Simulation summary

Cu$_{2}$O(100) (native Cu oxide model, 5.6 bridging OH/nm²) vs. a-SiO$_{2}$ (4.1 OH/nm²), initial uptake of Mo(C6H6)2 with no inhibitor, precursor partial pressure 10 Pa by transition-state theory on rev-vdW-DF2//r2SCAN+rVV10 (no better than guessing on published processes) (remark: this method missed its lab check on sticking probabilities; first steps on ideal surfaces, not a film's selectivity; one patch of a glass that a learned potential made; the limits are for a further step that takes 1 s or no time; the slab has a lower form; this approach missed its lab check on selectivity; uptake on SiO2 may be too low; uptake on oxidised Cu may be too low) -> log₁₀ of uptake rate on oxidized Cu over SiO$_{2}$ (lower limit, 150 °C) -8.3, log₁₀ of uptake rate on oxidized Cu over SiO$_{2}$ (lower limit, 250 °C) -6.6, log₁₀ of uptake rate on oxidized Cu over SiO$_{2}$ (lower limit, 350 °C) -6.3, upper limit of log10 of the uptake rate on oxidised Cu over that on SiO$_{2}$ at 150 °C -4.9, upper limit of log10 of the uptake rate on oxidised Cu over that on SiO$_{2}$ at 250 °C -1.2, upper limit of log10 of the uptake rate on oxidised Cu over that on SiO$_{2}$ at 350 °C 1.4